First-principles data

Crystal & Space group & Case & Theory & Result \\
\hline
InGeTe₃ & P3̄1m & - & HSE06 hybrid DFT & calculated smallest direct gap 1.28 eV; calculated E_g^SOC 0.87 eV \\
CaTi2SnO6 & Pmc21 & - & HSE06 hybrid DFT & calculated smallest direct gap 2.61 eV; calculated E_g^SOC 2.44 eV \\
ordered ZnTe₀.₂₅Se₀.₅S₀.₂₅ & I4̄2m & - & r2SCAN meta-GGA & bulk modulus K 63 GPa \\
HgP₂ & P3̄m1 & - & HSE06, on the structure from r²SCAN+D4, of the electrons alone, at long wavelengths & Δn (HSE06) 1.315; n (HSE06) 4.356 \\
Cd₂PdCa & Pnma & - & r2SCAN meta-GGA & rms group velocity of electrons at the Fermi energy 5.54 10⁵ m/s; plasma energy along the a direction 4.22 eV; unscreened plasma frequency along b 4.54 eV; c-axis plasma energy ħω_p 3.75 eV \\
Rh₂ScCa & P4/mmm & - & r2SCAN meta-GGA & 300 K resistivity of 8-nm-wide square nanowires from r2SCAN, corrected for spin-orbit interaction where applicable 10.6 μΩ-cm; electron transport relaxation time τ_tr at 300 K (Drude model, r2SCAN, incl. any SOC correction) 41.9 fs; phonon-limited resistivity at 77 K from the Ziman formula (r2SCAN, including any spin-orbit correction) 0.57 μΩ-cm; unscreened plasma frequency (r2SCAN, spin-orbit corrected where applicable) 5.80 eV; temperature coefficient of the phonon-limited resistivity at 300 K (r2SCAN, with any spin-orbit correction) 0.360 % per K; maximum-to-minimum directional resistivity ratio 1.09 \\
GaAlSb2 & R3m & - & r²SCAN+rVV10 & total magnetic moment per atom 0.00 μ_B/atom \\
RhNiLa₂O₆ (001) surface & P2₁/c & - & r2SCAN meta-GGA & γ_surf 1.47 J/m² \\
Cr₅Mo₁₁ & Pm & - & r2SCAN meta-GGA & principal plasma energy ratio ħω_p,mid/ħω_p,max 0.98; fraction of incident solar radiation absorbed by a flat surface 36 %; visible light transmittance of a film 200 nm thick 0.00 %; plasmonic quality factor −ε_1/ε_2 at 555 nm 0.00; reflectance at 555 nm 60 %; difference in reflectivity between polarization directions at a wavelength of 555 nm 1 points \\
Ga₂Te₅ & I4/m & - & r²SCAN+rVV10 & total magnetic moment per atom 0.00 μ_B/atom \\
SnSiTe3 & P-31m & - & r²SCAN+rVV10 & heat of formation -0.19 eV atom⁻¹ \\
Fe10GaB3 & Fm-3m & - & r²SCAN+DMFT at 600 K with a fixed double counting & resistivity change with the assumed scattering rate scaled by 0.1 8 %; κ_el (DMFT, PM phase, T = 600 K) 14.9 W/(m K) \\
BeCd₃S₄ & I4̄2m & - & AMSET without the carriers' screening of phonons (r²SCAN's bands fitted to HSE06's, with spin-orbit coupling) & hole mobility at 900 K (AMSET) 4 cm²/(V s); AMSET power factor S²σ at optimal hole doping at 900 K 14.1 μW/(cm K²); p-type Seebeck coefficient S (10¹⁹ cm⁻³, 900 K, AMSET) 547 uV/K; dimensionless figure of merit at 900 K, optimized over hole concentration, for an assumed phonon thermal conductivity 0.79; hole mobility μ_h at 900 K along the second-highest-mobility axis (AMSET) 4 cm²/(V s); polar optical phonon scattering rate of holes in the pure crystal at 900 K 377.7 per ps \\
CoCrGe & P6₃/mmc & pair: Co Cr & a learned potential, in random cells that it relaxed and DFT didn't & MLIP ordering energy (MLIP-relaxed cells, no DFT relaxation) 88 meV/atom \\
Ru₂Mn₂Cu₃CaO₁₂ & Pn3̄ & - & r2SCAN meta-GGA & heat of formation -1.55 eV atom⁻¹ \\
SnIrMg₂ (101̄0) surface & P6₃/mmc & - & r2SCAN meta-GGA & γ_surf 1.22 J/m² \\